Computed values

At the RPBE//rev-vdW-DF2 level, the reaction MoCl* → Mo* + Cl* on Mo(321) precovered with 16.2 Si per nm² (1.11 nm² cell) (remark: the surface itself rearranges; the layer rearranges into a higher form than its reference, and a lower one may exist) shows a reverse barrier height, E_b,rev, from products at infinite separation on the surface of 0.37 eV.